Calculated properties

Calculations on Ti8CoAl2 (space group Immm) with r2SCAN yield an unscreened plasma frequency of 1.76 eV, a Fermi velocity vF (rms) of 1.72 ×10⁵ m/s, an electrical resistivity times electron MFP of 29.3 ×10⁻¹⁶ Ω m², a minimum plasma frequency of 0.96 eV, a plasma frequency along the direction where it is highest of 2.21 eV and a ρ0λ along the best axis of 20.0 ×10⁻¹⁶ Ω m².